Within r2SCAN, Sr2PI (R-3m) is found to have a theoretical density of 3.97 g/cm³, an energy relative to competing phases of -78 meV/atom and a cohesion energy of 3.74 eV atom⁻¹.